Simulation summary

Within optB88-vdW, InGaAl2Se6 in R3 (+2.4% biaxial strain in the (0001) plane, other dimensions held) is found to have a strain-induced change in total energy of 12.69 meV per atom and an average in-plane normal stress (+ tensile, − compressive) of 3.407 GPa.
Sc2CO in R-3m (+1.6% biaxial strain in the (0001) plane) was studied in DFT-r2SCAN, where its strain-induced change in total energy equals 7.371 meV per atom and its average in-plane normal stress (+ tensile, − compressive) equals 6.255 GPa.
rhombohedral Mg3Zn2O5 in R-3m (under uniaxial strain of -1.5% in the [0001] direction) was studied in SevenNet-l3i5 (machine-learned potential), where its strain-induced change in total energy equals 1.659 meV per atom and its uniaxial tensile stress (negative in compression) equals -3.551 GPa.
Ti4CoNi3Si4 in Pm (-1% biaxial strain in the (001) plane) was studied in MACE-MPA-0 (machine-learned potential), where its strain-induced change in total energy equals 2.182 meV per atom and its average in-plane normal stress (+ tensile, − compressive) equals -2.683 GPa.